HSE06 + transition-state theory with a kT/h prefactor predicts that a Si_3≡C• defect near the interface of SiO<sub>2</sub> on the polar faces of 4H-SiC (0.8 Å into the 4H-SiC from interface 2, the C face, (000-1), of 4H-SiC against SiO2, total charge 0, reaction: among the atoms of C• + HCl, a step that breaks Cl-H and forms Si-Cl and O-H) (remark: one path at one site in one model; a more direct path may be much lower; not checked against measurements) has a decadic logarithm of the forward rate constant in 1/s, corrected for zero-point energy, at 125 °C of -6.7, a decadic logarithm of the forward rate constant in 1/s, corrected for zero-point energy, at 400 °C of 1.5, a log10(k<sub>reverse</sub> [s⁻¹]) at 125 °C, incl. ZPE of 10.6 and a log10(k<sub>reverse</sub> [s⁻¹]) at 400 °C, incl. ZPE of 11.8.
r²SCAN+rVV10 + transition-state theory with a kT/h prefactor gives a Si dangling bond (backed by two Si and one O) near the interface of SiO2 on Si(001) under 1.5% biaxial tension (0.7 Å into the Si from interface 2, total charge 0, reaction: Si• + H2 → Si-H + H) (remark: one path at one site in one model; the released atom ends up bonded, not free; the same calculation in HSE06 missed its lab check) a decadic logarithm of the forward rate constant in 1/s, corrected for zero-point energy, at 125 °C of 8.6, a decadic logarithm of the forward rate constant in 1/s, corrected for zero-point energy, at 400 °C of 10.6, a log10(k<sub>reverse</sub> [s⁻¹]) at 125 °C, incl. ZPE of 7.8 and a log10(k<sub>reverse</sub> [s⁻¹]) at 400 °C, incl. ZPE of 10.1.
r²SCAN + transition-state theory with a kT/h prefactor gives a Si dangling bond (backed by three Si, a centre of the Pb family) near the interface of SiO<sub>2</sub> on Si<sub>0.75</sub>Ge<sub>0.25</sub>(110) strained to the silicon lattice (0.7 Å into the Si0.75Ge0.25 from interface 2, total charge 0, reaction: Si-H → bare Si + H in a nearby bond) (remark: one path at one site in one model; the same calculation in HSE06 missed its lab check) a decadic logarithm of the forward rate constant in 1/s, corrected for zero-point energy, at 125 °C of -19.6, a decadic logarithm of the forward rate constant in 1/s, corrected for zero-point energy, at 400 °C of -6.1, a log10(k<sub>reverse</sub> [s⁻¹]) at 125 °C, incl. ZPE of 5.1 and a log10(k<sub>reverse</sub> [s⁻¹]) at 400 °C, incl. ZPE of 8.5.
r²SCAN + transition-state theory with a kT/h prefactor gives regular network Zn-O bond near the interface of a-InGaZnO<sub>4</sub> with an a-SiO<sub>2</sub> overlayer (0.6 Å into the amorphous SiO2 from interface 1, total charge 0, reaction: Zn-O + H2 → Zn-H + H-O) (remark: one path at one site in one model; not checked against measurements) a decadic logarithm of the forward rate constant in 1/s, corrected for zero-point energy, at 125 °C of -19.3, a decadic logarithm of the forward rate constant in 1/s, corrected for zero-point energy, at 400 °C of -5.9, a log10(k<sub>reverse</sub> [s⁻¹]) at 125 °C, incl. ZPE of 9.8 and a log10(k<sub>reverse</sub> [s⁻¹]) at 400 °C, incl. ZPE of 11.3.
HSE06 + transition-state theory with a kT/h prefactor predicts that trivalent Si center back-bonded to two Si atoms and one O atom near the Si(001)/HfSiO<sub>4</sub> interface (0.6 Å into the Si from interface 2, the lower (001) face of Si against HfSiO4, total charge 0, reaction: Si-H → bare Si + H in a nearby bond) (remark: one path at one site in one model; this method missed its lab check) has a decadic logarithm of the forward rate constant in 1/s, corrected for zero-point energy, at 125 °C of -21.1 and a decadic logarithm of the forward rate constant in 1/s, corrected for zero-point energy, at 400 °C of -7.0.
r²SCAN + transition-state theory with a kT/h prefactor gives a dangling bond of N3≡Si• type near the Si<sub>3</sub>N<sub>4</sub> interface with both polar faces of GaN (5.1 Å into the amorphous Si3N4 from interface 2, the N face, (000-1), of GaN against Si3N4, total charge 0, reaction: Si-H → bare Si + H on a nearby anion) (remark: one path at one site in one model; not checked against measurements) a decadic logarithm of the forward rate constant in 1/s, corrected for zero-point energy, at 125 °C of -12.1, a decadic logarithm of the forward rate constant in 1/s, corrected for zero-point energy, at 400 °C of -1.6, a log10(k<sub>reverse</sub> [s⁻¹]) at 125 °C, incl. ZPE of 7.3 and a log10(k<sub>reverse</sub> [s⁻¹]) at 400 °C, incl. ZPE of 9.9.
HISS + transition-state theory with a kT/h prefactor predicts that a Ge dangling bond (backed by two O and one Ge) near the interface of GeO2 on Ge(001) (model 2) (1.1 Å into the amorphous GeO2 from interface 1, total charge +1, reaction: Ge-H + H on an anion → bare Ge + H2) (remark: one path at one site in one model; the bonds that change differ from those named; not checked against measurements) has a decadic logarithm of the forward rate constant in 1/s, corrected for zero-point energy, at 125 °C of -6.8, a decadic logarithm of the forward rate constant in 1/s, corrected for zero-point energy, at 400 °C of 1.5, a log10(k<sub>reverse</sub> [s⁻¹]) at 125 °C, incl. ZPE of 4.3 and a log10(k<sub>reverse</sub> [s⁻¹]) at 400 °C, incl. ZPE of 8.1.